First-principles data

monoclinic Sb2Te2O7 in C2/m by r2SCAN+rVV10 and r2SCAN -> wavenumber of the most intense infrared band 135 cm⁻¹, maximum IR mode intensity 1875 km/mol, total integrated IR intensity 10683 km/mol, highest LO frequency of the IR-active modes 784 cm⁻¹
orthorhombic ZnPdPt2O6 in Cmmm by r2SCAN with spin–orbit coupling (remark: The undoped crystal's own electrons and holes change the coefficient by 10 μV/K or more up to 10¹⁹ per cm³ at 900 K, and the second set's often at heavier doping and lower temperature too. Those values hang on the gap, and on giving electrons and holes the same relaxation time. r2SCAN usually makes a gap too narrow. HSE06 gives these bands a gap of 2.18 eV) -> σ/τ at zero doping and T = 600 K 0.00097 ×10¹⁸ per Ω m s, σ/τ at zero doping and T = 900 K 0.042 ×10¹⁸ per Ω m s